Computed values

Y4Ni2SnGe4 (C2/m) by r2SCAN → shear modulus 52.1 GPa, Young's modulus 132 GPa, Poisson ratio 0.26, density 6.68 g/cm³, hydrostatic bulk modulus 92.4 GPa, universal anisotropy index 0.22
Sr3Cu2O4F2 (No. 139) by r2SCAN → shear modulus 47.6 GPa, Young's modulus 124 GPa, Poisson ratio 0.31, density 5.40 g/cm³, hydrostatic bulk modulus 105 GPa, universal anisotropy index 1.6
intermetallic CaNiZn (No. 12) by r2SCAN → shear modulus 25.1 GPa, Young's modulus 65.3 GPa, Poisson ratio 0.30, density 4.69 g/cm³, hydrostatic bulk modulus 54.1 GPa, universal anisotropy index 0.95
ScRh2Si2 (I4/mmm) by r2SCAN → shear modulus 88.4 GPa, Young's modulus 227 GPa, Poisson ratio 0.29, density 6.62 g/cm³, hydrostatic bulk modulus 177 GPa, universal anisotropy index 0.30
intermetallic Sc2HfZn6 (No. 191) by r2SCAN → shear modulus 66.8 GPa, Young's modulus 163 GPa, Poisson ratio 0.22, density 7.23 g/cm³, hydrostatic bulk modulus 95.9 GPa, universal anisotropy index 0.24
TiTa2Sb (Ama2) by r2SCAN → shear modulus 50.4 GPa, Young's modulus 138 GPa, Poisson ratio 0.37, density 12.2 g/cm³, hydrostatic bulk modulus 172 GPa, universal anisotropy index 1.3
MnFe2Pt (I4/mmm) by r2SCAN → shear modulus 83.3 GPa, Young's modulus 213 GPa, Poisson ratio 0.28, density 11.3 g/cm³, hydrostatic bulk modulus 160 GPa, universal anisotropy index 1.2
KLiYF5 (P21/c) by r2SCAN → shear modulus 27.9 GPa, Young's modulus 71.7 GPa, Poisson ratio 0.29, density 3.52 g/cm³, hydrostatic bulk modulus 54.4 GPa, universal anisotropy index 0.30